Computed values

At the r²SCAN level, Gd2HgO4 (space group P-3m1, trigonal) shows a magnetic moment of 0.0 μB per atom.
According to r2SCAN+U+rVV10, Tl3MoCl5 (space group Cmcm) has a density of 5.85 g/cm³ and an energy above competing phases of 101 meV/atom.
At the r²SCAN level, Si3B2C4S (space group I-4m2, tetragonal) shows a density of 3.17 g/cm³, an energy above competing phases of 76 meV/atom and a cohesive energy of 6.20 eV/atom.
According to r2SCAN+U, lithium nickel vanadate (space group Imma, orthorhombic) (element: Li) has a calculated band gap with all the Li removed of 0.61 eV.
According to PBE, cerium scandate (space group Pnma, orthorhombic) has a formation energy of -3.4 eV per atom.
At the r²SCAN level, EuBeSi2N4 (space group P-62c, hexagonal) (remark: the magnetic order is undecided) shows a largest atomic moment of 6.82 μB, a magnetisation of 0.85 T and a lead of parallel spins over the best other order of 0.0 meV per magnetic atom.
At the r²SCAN level, PbNbS2 (space group P6_3/mmc, hexagonal) shows a volume of 22 Å³ per atom.
According to r2SCAN+rVV10, KSbS3 (space group C2/c, monoclinic) has a formation energy of -0.6 eV per atom.
According to PBE, cadmium diphosphide (space group I4_122, tetragonal) has a formation energy of -0.1 eV per atom.
At the r²SCAN level, SrAlSiH (space group P3m1, trigonal) shows a magnetic moment of 0.0 μB per atom.
At the r2SCAN+U level, CoHfO3 (space group R-3, rhombohedral) shows a volume of 12 Å³ per atom.
At the r2SCAN+U level, Mn3TiO6 (space group R3, rhombohedral) shows a formation energy of -2.3 eV per atom.
At the r²SCAN level, gadolinium disulfide (space group P2_1/c, monoclinic) shows a magnetic moment of 0.0 μB per atom.
According to HSE06, Fe2P-type barium chloride has a calculated band gap of 5.8 eV.
At the r²SCAN level, V3CrSi8 (space group C222, orthorhombic) shows a density of 4.82 g/cm³, an energy above competing phases of 45 meV/atom, a cohesive energy of 4.94 eV/atom and a states at Fermi level of 0.34 per eV per atom.
According to HSE06, Rb2PdSe2S4 (space group P4_2/m, tetragonal) has a calculated band gap of 2.0 eV.